formula & case & functional & remark & quadrupole coupling C_Q of ¹⁷O [MHz] \\
\hline
amorphous indium gallium zinc oxide with an atomic ratio of In:Ga:Zn = 5:1:3 & O atom (bonded to 2 In and 2 Zn; 3.95 Å from the defect) at interstitial H (charge -1; as a hydroxyl; nearest metals Zn at 2.4 Å, Ga at 2.5 Å, In at 2.6 Å, In at 2.7 Å and In at 2.8 Å) & HSE06 on r2SCAN geometries & such values missed their lab check; a learned potential made the glass; metals trap two of the electrons, and in HSE06 such forms are almost never as stable as charge +1 & 3.49 \\